At the LDA level, diyttrium triselenide [P-3m1, trigonal] (+2.25% shear strain between [1-100] and [0001]) (remark: doubtful) shows an electron effective mass of 0.36 m_0.

At the PBEsol+DMFT level, Fe4CoPd3 [P4/mmm] shows a largest persistent d-electron local moment in the paramagnet of 2.803 μ_B and a largest instantaneous d-shell moment m_inst of 2.936 μ_B.

At the PBE0 level, Ga5Al3Se5S3 [P3m1] (+1.5% uniaxial strain along [1-100]) shows a theoretical Eg of 2.46 eV.

At the PBEsol+DMFT level, Pd5AuP [P4/mmm] shows a largest persistent d-electron local moment in the paramagnet of 0.032 μ_B, a largest instantaneous d-shell moment m_inst of 0.727 μ_B and a m*/m_band of 1.042.

According to MACE-MPA-0 (machine-learned potential), Hf5S3Zr [R3, rhombohedral] has a polycrystalline shear modulus in the Voigt-Reuss-Hill approximation of 67.65 GPa, a VRH-averaged elastic modulus E of 174.5 GPa, an elastic stiffness c11 of 242.8 GPa, an elastic stiffness c12 of 99.47 GPa, an elastic stiffness c13 of 87.13 GPa and an elastic stiffness c33 of 213.5 GPa.

At the DD-RSH-CAM level, HLa2LiO3 [Immm, orthorhombic] (+4.5% shear strain between [100] and [010]) shows a theoretical Eg of 3.81 eV.

At the GAM level, CaFeOSe [P21, monoclinic] (remark: doubtful: it includes the strain energy of another functional's geometry) shows a formation energy from the elements of -1.24 eV atom⁻¹.

According to rVV10, C7H3IN4 [P21, monoclinic] (at 3 GPa) has a direction-averaged hole mass mh (harmonic mean) of 1.031 m_0.

According to HSE06, hafnium germanate [Cmmm, orthorhombic] (-3.6% biaxial strain in the (100) plane) has an onset of the high-absorption region (α ≥ 10/μm) of 6.743 eV, a reflectance at 589 nm of 10.34 %, a RI at 589 nm of 1.948, an optical constant k at λ = 589 nm of 0.000 and an optical constant k at λ = 193 nm of 0.130.

At the TM level, manganese aluminum [Pm-3m, cubic] (+1.5% uniaxial strain along [111], other dimensions held) shows a magnetic moment of 0.95 Bohr magnetons per atom.

At the MS-PBEl level, BaGa2O6Sn [P4/mmm, tetragonal] shows a volume per atom of 11.9 Å3/atom.

According to AM05, AgBiCa2S4 [P2/m, monoclinic] has a formation energy from the elements of -1.17 eV atom⁻¹.

At the r2SCAN level, ordered Zr0.25Ti0.75V2N [I4mm, tetragonal] shows a formation energy from the elements of -0.99 eV atom⁻¹.

According to PBEsol, CsHoSe2 [R-3m, rhombohedral] has a density ρ of 6.064 g cm⁻³, a nearest-neighbor distance averaged over all atoms of 3.028 Å, a unit-cell parameter a of 4.194 Å, a unit-cell edge length c of 24.58 Å and an avg. NN distance at the Cs site (6 neighbors) of 3.536 Å.

At the PET-OMat-S (machine-learned potential) level, Cs3TaSe3Te [Cmc21] shows a bulk modulus of 11 GPa.

At the vdW-DF-C09 level, Co2AgS4 [Fd-3m] (at 2.5 GPa) shows a DOS within ~0.4 eV of EF of 0.549 states/eV per atom.